Calculated properties

Within DFT-PBEsol, the (100) face of ordered Zr0.5Ti0.5Si (Pmn2_1) (3.7 Å film) is found to have a specific surface energy of 2.1 J/m2.